Task: estimate the DFT-r2SCAN result for an In atom (bonded to 4 O at 2.01 to 2.14 Å) in amorphous InGaZnO4 cooled from the melt at 3 K/ps (melt-quench model no. 3, without defects) (remark: such values missed their lab check, which had only other elements; a learned potential made the glass).
Answer: quadrupole coupling C_Q of ¹¹⁵In 297 MHz and field-gradient asymmetry η 0.46